formula & symmetry & case & functional & remark & result \\
\hline
KRb3Li4Te4 & I4mm & -1% biaxial strain in the (001) plane & GLLB-SC & doubtful & hole mass (harmonic mean over directions) 0.914 m_e \\
orthorhombic Al$_{6}$Zn$_{6}$ScY$_{2}$ & Fmmm, orthorhombic & -2.4% axial strain in the [001] direction & PBEsol & - & theoretical band gap 0.00 eV \\
PCl5 & P4/nmm & - & rev-vdW-DF2 & - & theoretical smallest direct gap 0.987 eV \\
Sn3Ge5 & P-43m & - & LDA & - & theoretical band gap 0.00 eV \\